DFT results

Q: What does rev-vdW-DF2 give for HCOO on Mo(110) with 10.7 preadsorbed O atoms per nm² (surface cell area 1.12 nm²) (remark: the layer has a lower arrangement that the search missed)?
A: The smallest bond length between O of the adsorbate and Mo of the surface is 2.15 Å, the length of the longest O-C bond within the adsorbed species is 1.29 Å and the C–H bond distance in the adsorbate is 1.10 Å.